DFT results

Formula, Space group, Case, Method, Remark, Result
EuGe2-type CaSi2, P-3m1, "(11-20) surface, 7.8 Å film", DFT-PBE, -, "near-Fermi-level density of states (DOS, window half-width ≈ 0.2 eV) 0.377 states/eV per atom"
CHfN2Zr2, P-3m1, "(10-10) face, 5.6-Å-thick slab", DFT-r2SCAN, -, "near-Fermi-level density of states (DOS, window half-width ≈ 0.2 eV) 0.501 states/eV per atom"
intermetallic NiRu, P4/mmm, "(110) face, 7.2-Å-thick slab", DFT-PBEsol, -, "near-Fermi-level density of states (DOS, window half-width ≈ 0.2 eV) 1.711 states/eV per atom"
Nb2AsP, Imm2, "(010) surface, 5.1 Å film", DFT-PBE, -, "near-Fermi-level density of states (DOS, window half-width ≈ 0.2 eV) 0.940 states/eV per atom"
TiMo, Cmmm, "(100) surface, 9.5 Å film", DFT (LDA), -, "near-Fermi-level density of states (DOS, window half-width ≈ 0.2 eV) 1.346 states/eV per atom"
indium gallium sulfide In2GaS4, P3m1, "atomically thin sheet, 2 ML", PBE+D3(BJ), -, "near-Fermi-level density of states (DOS, window half-width ≈ 0.2 eV) 0.423 states/eV per atom"
tantalum niobium germanide Ta2NbGe6, -, "(001) thin film, ~14 Å thick ({0001} of the parent hexagonal lattice), outermost Ta replaced by Hf", rev-vdW-DF2, -, "near-Fermi-level density of states (DOS, window half-width ≈ 0.2 eV) 0.536 states/eV per atom"
hafnium vanadium silicide HfVSi4, Amm2, "(010) face, 3.6-Å-thick slab", vdW-DF-C09, -, "near-Fermi-level density of states (DOS, window half-width ≈ 0.2 eV) 1.253 states/eV per atom"
tungsten iridium oxide WIrO4, Cmmm, -, DFT-PBE, -, "near-Fermi-level density of states (DOS, window half-width ≈ 0.2 eV) 0.269 states/eV per atom"
CGe4Si3, R3m, "(11-20) face, 5.6-Å-thick slab", DFT-PBEsol, doubtful, "near-Fermi-level density of states (DOS, window half-width ≈ 0.2 eV) 0.287 states/eV per atom"
ruthenium nickel silicide RuNiSi4, C2/m, "(100) face, 18.8-Å-thick slab", DFT-PBE, -, "near-Fermi-level density of states (DOS, window half-width ≈ 0.2 eV) 0.336 states/eV per atom"
intermetallic W3Mo4, C2/m, "(001) face, 5.2-Å-thick slab", DFT-PBE, -, "near-Fermi-level density of states (DOS, window half-width ≈ 0.2 eV) 1.186 states/eV per atom"
orthorhombic PtSi, -, -, DFT-PBE, -, "near-Fermi-level density of states (DOS, window half-width ≈ 0.2 eV) 0.237 states/eV per atom"
Hf2GaSi, Pmn21, -, DFT-PBEsol, -, "near-Fermi-level density of states (DOS, window half-width ≈ 0.2 eV) 0.454 states/eV per atom"
intermetallic Mn3Pt, P63/mmc, "(0001) face, 8.0-Å-thick slab", revPBE, doubtful, "near-Fermi-level density of states (DOS, window half-width ≈ 0.2 eV) 0.761 states/eV per atom"
nickel indium antimonide Ni2InSb, Pmn21, "(100) face, 3.8-Å-thick slab", DFT-PBE, -, "near-Fermi-level density of states (DOS, window half-width ≈ 0.2 eV) 1.020 states/eV per atom"
intermetallic AlNi, -, "(110) thin film, slab thickness of about 10 Å", DFT-PBE, -, "near-Fermi-level density of states (DOS, window half-width ≈ 0.2 eV) 0.491 states/eV per atom"
sodium iron arsenide NaFeAs, P4/nmm, "(100) face, 7.7-Å-thick slab", DFT (LDA), doubtful, "near-Fermi-level density of states (DOS, window half-width ≈ 0.2 eV) 1.214 states/eV per atom"
gallium vanadium carbide GaVC2, P3m1, "(11-20) face, 8.4-Å-thick slab", DFT-PBEsol, -, "near-Fermi-level density of states (DOS, window half-width ≈ 0.2 eV) 0.370 states/eV per atom"
TaB, -, "(110) film, about 11 Å thick, with Nb for the outermost Ta", DFT-PBEsol, -, "near-Fermi-level density of states (DOS, window half-width ≈ 0.2 eV) 0.496 states/eV per atom"
intermetallic Mg2Pb, P-3m1, -, DFT-r2SCAN, -, "near-Fermi-level density of states (DOS, window half-width ≈ 0.2 eV) 0.300 states/eV per atom; mean Fermi velocity ⟨vF⟩ 11.18 10⁵ m/s"
tetragonal BW, -, "(110) face, 4.4-Å-thick slab", DFT-PBE, -, "near-Fermi-level density of states (DOS, window half-width ≈ 0.2 eV) 0.403 states/eV per atom"
hexagonal close-packed Rh, -, -, DFT (LDA), -, "near-Fermi-level density of states (DOS, window half-width ≈ 0.2 eV) 1.724 states/eV per atom"
B1 HfN, -, "(001) face, 13.6-Å-thick slab", DFT-PBEsol, -, "near-Fermi-level density of states (DOS, window half-width ≈ 0.2 eV) 0.264 states/eV per atom"
Mg, Fm-3m, -, DFT-PBE, -, "near-Fermi-level density of states (DOS, window half-width ≈ 0.2 eV) 0.469 states/eV per atom; mean Fermi velocity ⟨vF⟩ 11.46 10⁵ m/s"
rock salt SeY, Fm-3m, "(001) face, 17.1-Å-thick slab", DFT-PBEsol, -, "near-Fermi-level density of states (DOS, window half-width ≈ 0.2 eV) 0.459 states/eV per atom"
iridium platinum silicide IrPtSi2, P21/m, "(010) face, 5.3-Å-thick slab", DFT-PBEsol, -, "near-Fermi-level density of states (DOS, window half-width ≈ 0.2 eV) 0.434 states/eV per atom"
W3Ge2Si4, C2/m, -, DFT-r2SCAN, doubtful, "near-Fermi-level density of states (DOS, window half-width ≈ 0.2 eV) 0.092 states/eV per atom"
zirconium nickel silicide ZrNiSi2, Pmn21, "(100) face, 3.8-Å-thick slab", DFT-PBE, doubtful, "near-Fermi-level density of states (DOS, window half-width ≈ 0.2 eV) 0.417 states/eV per atom"
intermetallic TiRuAgAl, F-43m, -, DFT-PBEsol, -, "near-Fermi-level density of states (DOS, window half-width ≈ 0.2 eV) 0.750 states/eV per atom; mean Fermi velocity ⟨vF⟩ 3.654 10⁵ m/s"
titanium sulfide TiS2, P-3m1, -, DFT (LDA), -, "near-Fermi-level density of states (DOS, window half-width ≈ 0.2 eV) 0.211 states/eV per atom; mean Fermi velocity ⟨vF⟩ 3.779 10⁵ m/s"
PdNi, Pmmn, "(100) surface, 5.4 Å film", DFT-PBE, doubtful, "near-Fermi-level density of states (DOS, window half-width ≈ 0.2 eV) 1.916 states/eV per atom"